Calculated properties

BeZn₃Se₂STe (Cm, No. 8) by DFT (PBEsol) → ΔE_f -0.62 eV atom⁻¹
TaMoRu3Pt3 (P-6m2) by rev-vdW-DF2 → ΔE_f -0.35 eV atom⁻¹
Ba₃Sc₂ZrS₇O₂ (C2/m, No. 12) by DFT (PBEsol) → ΔE_f -2.14 eV atom⁻¹
VTiCN (P4/nmm, No. 129) by r2SCAN meta-GGA → ΔE_f -1.26 eV atom⁻¹
Ti₂FeIr₂PdAl₂ (P4̄m2, No. 115) by RPA@PBEsol (remark: doubtful: it includes the strain energy of another functional's geometry) → ΔE_f -0.82 eV atom⁻¹
BaK₂SnS₂Se₂ (C2, No. 5) by PET-OMAD-S (machine-learned potential) → ΔE_f -1.14 eV atom⁻¹
Ca₂Ag₃ (P3̄m1, No. 164) by PET-MAD-S 1.6 (machine-learned potential) → ΔE_f -0.12 eV atom⁻¹
HfAuGa (P6̄m2, No. 187) by r2SCAN meta-GGA (remark: doubtful: the cell's symmetry or starting geometry may have kept it from a lower structure) → ΔE_f -0.56 eV atom⁻¹
InAl4N2As3 (R3m) by DFT-LDA (remark: doubtful: it includes the strain energy of another functional's geometry) → ΔE_f -0.45 eV atom⁻¹
Na₂Be₂SbAs (P3̄m1, No. 164), (2,2) superlattice by r2SCAN+D3(BJ) → ΔE_f -0.37 eV atom⁻¹
gallium(III) oxide (Ga₂O₃) (P6₃/mmc, No. 194) by PBEsol+D3(BJ) (remark: doubtful: it includes the strain energy of another functional's geometry) → ΔE_f -1.87 eV atom⁻¹; vs experiment: Ga2O3 (β, C2/m): formation enthalpy -2.258 eV/atom (298 K)
Ag₂PbTe₃ (Imm2, No. 44) by PBEsol+D3(BJ) (remark: doubtful: it includes the strain energy of another functional's geometry) → ΔE_f 0.15 eV atom⁻¹
CdZn₃Se₄ (Pmm2, No. 25) by MS0 → ΔE_f -0.66 eV atom⁻¹
Sc3AlO (Pmmm) by optB88-vdW (remark: doubtful: it includes the strain energy of another functional's geometry) → ΔE_f -1.59 eV atom⁻¹
YSc2GaC (P4/mmm) by DFT (PBEsol) → ΔE_f -0.63 eV atom⁻¹
AgAlS2 (P42/m) by r2SCAN meta-GGA → ΔE_f -0.83 eV atom⁻¹
BaPdAlSi2 (I4mm) by PET-OMAD-S (machine-learned potential) → ΔE_f -0.52 eV atom⁻¹
zinc diphosphide (ZnP₂) (Pna2₁, No. 33) by DFT-LDA → ΔE_f -0.26 eV atom⁻¹; vs experiment: ZnP2 (phase not stated): formation enthalpy -101.7 kJ/mol, or -0.3513 eV/atom (298 K, relative to white phosphorus)
MgAu₂Se₄ (I4₁/a, No. 88) by r2SCAN meta-GGA → ΔE_f -0.45 eV atom⁻¹
Ba₂Y₂AsP (Imma, No. 74) by HSE06 hybrid DFT → ΔE_f -0.99 eV atom⁻¹
Sc2Ni2Zn (Immm) by optB88-vdW (remark: doubtful: it includes the strain energy of another functional's geometry) → ΔE_f -0.55 eV atom⁻¹
Ag₂B (P6₃/mmc, No. 194) by r2SCAN+SOC → ΔE_f 0.79 eV atom⁻¹
SrHgSn (P6₃mc, No. 186) by r2SCAN meta-GGA → ΔE_f -0.65 eV atom⁻¹
Nb₃Zn₂In (P4/mmm, No. 123) by MACE-MPA-0 (machine-learned potential) → ΔE_f -0.04 eV atom⁻¹